Simulation summary

Compound  Symmetry  Case  Functional  Remark  Principal ¹⁸³W hyperfine value (smallest in size) [MHz]  Principal ¹⁸³W hyperfine value (middle in size) [MHz]  Principal ¹⁸³W hyperfine value (largest in size) [MHz]
monoclinic HfO2  P21/c  W on Hf's site next to a vacancy of O, charge -2, spin 1, on the O site with 3 Hf at a mean 2.08 Å, about C1 symmetry, nucleus: W with 4 O at 2.06 to 2.18 Å and 2 Hf at 2.75 to 2.77 Å, part of the defect and with the most spin  HSE06 hybrid DFT  transition-metal guests' couplings missed their lab check; the ground state is unsure; much of the isotropic part may be the PAW potential's error; the PAW potential made test molecules' isotropic parts too large; the orbital term is left out, and may be large; the isotropic part lacks core polarization; in a test radical the isotropic part was over 25% off the all-electron value  -52.4  -86.3  -96.9